Simulation summary

PBEsol run on Heusler FeCo2Ge, (110) surface, 8.0 Å film finished: mean distance to the closest neighbouring atom = 2.389 Å, slab thickness d between the centres of the outermost atoms = 6.290 Å, closest atom–atom distance = 2.337 Å
vdW-DF-cx run on NaY2ScS4 [C2/m], (010) surface, 3.9 Å film finished: density of states within about 0.2 eV of the Fermi energy = 0.591 states/eV per atom
PBEsol run on cubic ZrN, neutral V_N defect, 32-atom cell finished: mean outward NN displacement Δr around the defect = 0.052 Å, maximum atomic displacement in the host lattice = 0.052 Å
PBE run on CuPt-ordered GaAlAs2 [R3m], neutral V_As defect (next to 1 Al and 3 Ga), 64-atom cell, from the pure elements (remark: doubtful) finished: defect formation energy = 3.36 eV